[LDA] hexagonal magnesium zirconium carbide MgZr3C2 (space group P63/mmc): density of electronic states g(E) within roughly 0.4 eV on either side of the Fermi level = 0.578 states/eV per atom
[HSE06] orthorhombic intermetallic ZrInSn (space group Cmcm): density of electronic states g(E) within roughly 0.4 eV on either side of the Fermi level = 0.411 states/eV per atom